DFT results

MgAl2O4 spinel (Fd-3m), Ge on Mg's site
functional: DFT (r2SCAN)
QTAIM charge of the Ge atom with the defect in the +2 charge state: 2.47 e
QTAIM charge of the Ge atom with the defect in the 0 charge state: 1.37 e

monoclinic As$_{2}$Se$_{3}$, Ge$_{As}$, 4e Wyckoff site, 3 Se neighbours, mean distance 2.42 Å
functional: r²SCAN+rVV10
QTAIM charge of the Ge atom with the defect in the +1 charge state: 0.96 e
QTAIM charge of the Ge atom with the defect in the 0 charge state: 0.79 e
QTAIM charge of the Ge atom with the defect in the -1 charge state: 0.67 e

α-As$_{2}$Te$_{3}$ (#12), Ge$_{As}$, 4i Wyckoff site, 6 Te neighbours, mean distance 2.87 Å
functional: r²SCAN+rVV10
QTAIM charge of the Ge atom with the defect in the +1 charge state: 0.41 e
QTAIM charge of the Ge atom with the defect in the -1 charge state: 0.44 e

C (Fd-3m), Ge on C's site
functional: DFT (r2SCAN)
QTAIM charge of the Ge atom with the defect in the 0 charge state: 1.69 e

free-standing 2H-MoSe$_{2}$ monolayer with Ge at the Mo site
functional: hybrid DFT (HSE06)
remark: such sites, shapes and spins missed their lab check
net Bader charge of Ge in the -1 charge state: 1.04 e
M$_{tot}$ (spin only, q = -2): 0.0 μB
minimum Ge–Se distance for defect charge -2: 2.54 Å
net Bader charge of Ge in the -2 charge state: 1.09 e

hexagonal La$_{2}$O$_{3}$ (#164), Ge$_{La}$
functional: DFT (r2SCAN)
QTAIM charge of the Ge atom with the defect in the +1 charge state: 2.40 e
QTAIM charge of the Ge atom with the defect in the -1 charge state: 1.26 e

ordered inverse spinel Zn$_{2}$SnO$_{4}$ (#91), Ge$_{Zn}$, lattice site of multiplicity 4 and Wyckoff letter a, bonded to 6 O, bond lengths averaging 2.13 Å
functional: DFT (r2SCAN)
QTAIM charge of the Ge atom with the defect in the +2 charge state: 2.50 e

molybdenite (MoS$_{2}$) (#194), Ge$_{S}$
functional: r²SCAN+rVV10
QTAIM charge of the Ge atom with the defect in the 0 charge state: 0.15 e
QTAIM charge of the Ge atom with the defect in the -1 charge state: 0.03 e
QTAIM charge of the Ge atom with the defect in the -2 charge state: -0.04 e

adsorbate-free AlN(10$\bar{1}$0), reaction Ge (adatom) + Al (top layer) → Ge (top layer) + Al (adatom) (incorporation of an adatom), 1.23 nm² slab cell
functional: r²SCAN+rVV10
Bader charge of the Ge atom (as an adatom): 0.09 e
Bader charge of the Ge atom (in the top layer): 1.05 e

rhombohedral Sb$_{2}$Te$_{3}$, Ge$_{Te}$, Wyckoff position 6c, coordinated by 3 Sb at an average distance of 3.00 Å
functional: r²SCAN+rVV10
QTAIM charge of the Ge atom with the defect in the -2 charge state: -0.07 e

wurtzite GaN (P63mc), Ge on Ga's site
functional: DFT (r2SCAN)
QTAIM charge of the Ge atom with the defect in the +1 charge state: 2.07 e

tungstenite (WS$_{2}$) (#194), Ge$_{S}$
functional: r²SCAN+rVV10
QTAIM charge of the Ge atom with the defect in the 0 charge state: 0.07 e
QTAIM charge of the Ge atom with the defect in the -1 charge state: -0.04 e
QTAIM charge of the Ge atom with the defect in the -2 charge state: -0.10 e